compound	space group	system	theory	remark	result
orthorhombic ordered W0.5Mo0.5Se2	Pmma, no. 51	+1% equibiaxial strain in (001)	PBE+D3(BJ)	doubtful	total (electronic + ionic) dielectric constant 13.7
tetragonal Ruddlesden-Popper Sr3Hf2O7	I4/mmm	-	GGA-PBEsol	-	unit cell dimension a 4.086 Å; c-axis lattice parameter 20.78 Å; calculated density 7.005 g/cm³; mean NN distance 2.176 Å; minimum first-shell distance around Hf 2.043 Å; longest center-to-vertex distance in the Hf coordination polyhedron 2.070 Å
monoclinic Ga4Al4As7Sb	Pm, no. 6	-2% uniaxial deformation along [001]	PBE+D4	-	m_h* (harmonic average over directions) 0.151 m0
cubic Co2RuAl	Fm-3m, no. 225	-	PET-OMat-S (machine-learned potential)	-	lowest optical-branch frequency at the BZ center (negative for an imaginary mode) 194.4 cm-1
tetragonal CoPdPt	I4mm, no. 107	-	GGA-PBEsol	-	magnetic moment per atom 0.90 μB per atom
rhombohedral FeCoNi2	R-3m, no. 166	-1% equibiaxial strain in (0001)	AM05	-	electronic DOS in a window of about ±0.2 eV centered on the Fermi energy 1.054 states/eV per atom; average band velocity magnitude at E_F 3.064 10⁵ m/s; near-E_F spin polarization -61.31 %; highest spin magnetic moment among all atomic sites 2.302 μB; elastic strain energy 3.329 meV per atom; average in-plane normal stress (+ tensile, − compressive) -5.072 GPa
triclinic NaH2As3O9	P-1, no. 2	-	GGA-PBEsol	-	longest center-to-vertex distance in the O coordination polyhedron 1.863 Å
orthorhombic NbPS	Immm, no. 71	+1% uniaxial deformation along [100]	MACE-MPA-0 (machine-learned potential)	-	elastic strain energy 0.661 meV per atom; uniaxial stress (tension positive) 1.300 GPa